DFT results

Q: What does RPBE//rev-vdW-DF2 give for BF(ads) on Rh(211) (remark: the same calculation in rev-vdW-DF2 missed its lab check)?
A: The formation energy E_f with respect to gaseous BH3, HF and H2 is -2.84 eV.